First-principles data

HSE06 run on Mn₂PtTe in #139 finished: calculated energy band gap = 0.0 eV
r2SCAN run on CrSi₂ in #139 finished: magnetization M = 0.0 Bohr magnetons per atom
G0W0 from HSE06 run on Ni3BBrO8 in R-3m, start: HSE06 finished: G0W0 quasiparticle band gap with an HSE06 starting point = 3.50 eV, spin-conserving E_g^dir (G0W0/HSE06) = 3.54 eV, spin splitting of the conduction band edge (HSE06+G0W0) = 0.00 eV, valence band edge spin splitting (HSE06+G0W0) = 0.00 eV
HSE06 run on MgCrP in #166 finished: calculated direct band gap = 0.52 eV
r2SCAN+rVV10 run on PbCrO₄ in #14 finished: calculated energy band gap = 2.1 eV [observed: band gap = 2.3 eV]
r2SCAN+U, by a search for non-collinear orders run on Cu₃MnO₄ in #9 finished: net magnetic moment (non-collinear calculation) = 0.00 μB per formula unit
r2SCAN run on Fe₃Rh₄In in #123 finished: E_form = -0.3 eV per atom
r2SCAN+rVV10 run on Y2Cr2S5 in Pca21 finished: magnetization M = 0.0 Bohr magnetons per atom
PBEsol+DMFT at 600 K with a fixed double counting, paramagnetic run on V₂Mn in #139, double counting: fixed, bands: pbesol, kelvin: 600 finished: DMFT-calculated electronic gap of the paramagnet = 0.0 eV, m*/m_band (DMFT) = 1.22, γ_DMFT per f.u. = 4.1 mJ/(mol K²), largest screened local moment along one axis from paramagnetic DMFT = 0.07 Bohr magnetons, maximum root-mean-square z component of the instantaneous local moment in DMFT = 1.89 Bohr magnetons
r2SCAN run on LaCu₃O₆ in #2 finished: E_form = -1.4 eV per atom
the learned potential PET-MAD, at its own relaxed structure and not DFT's run on Sn₂PO₄F in #14 finished: mean atomic volume of the MLFF-optimized structure = 17.05 A^3/atom, ML-potential energy of formation for structures optimised with the same potential = -2.049 eV per atom, MLIP energy above competing phases (MLIP-relaxed structures) = 23 meV/atom
r2SCAN+rVV10 run on Fe₂SeS₂ in #166 finished: maximum local moment m_max = 3.39 Bohr magnetons, saturation magnetisation μ_0M_s = 0.00 T, ferromagnetic stabilization energy relative to the lowest competing magnetic order = -381 meV per magnetic atom
r2SCAN run on Cs2Mg2Be3F12 in P213 finished: E_form = -3.6 eV per atom
r2SCAN run on DyMn₂Co₃ in #191 finished: average volume per atom = 15 A^3/atom
r2SCAN run on Zn3WO5 in P3 finished: calculated direct band gap = 1.05 eV
r2SCAN run on LiCo₂Ga in #139 finished: D_calc = 6.91 g/cc, decomposition energy (negative if stable) = 146 meV/atom, cohesive energy = 3.51 eV per atom, D(E_F) = 0.29 per eV per atom
r2SCAN run on MnGeO₄ in #84 finished: maximum local moment m_max = 2.43 Bohr magnetons, saturation magnetisation μ_0M_s = 0.00 T, ferromagnetic stabilization energy relative to the lowest competing magnetic order = -32 meV per magnetic atom
r2SCAN+D4 run on AuGeSb in #198 finished: magnetization M = 0.0 Bohr magnetons per atom
r2SCAN run on TaN in #174 finished: shear modulus G = 226 GPa, E-modulus = 556 GPa [observed: TaN (hcp): Young's modulus = 575.6 GPa]
r2SCAN run on Mn₃Co₂(011̄5) surface in #166 finished: E_surf = 2.3 J/m²
r2SCAN run on BaLa₅Ir₃ in #12 (remark: the magnetic order is undecided) finished: magnetization M = 0.0 Bohr magnetons per atom
r2SCAN+rVV10 run on BeCN2 in P63cm finished: average volume per atom = 8 A^3/atom
r2SCAN run on FeCo₃ in #71 finished: shear modulus G = 111 GPa, E-modulus = 281 GPa
r2SCAN+U+rVV10 run on Sn₃VO₅ in #12 finished: D_calc = 6.01 g/cc, decomposition energy (negative if stable) = 74 meV/atom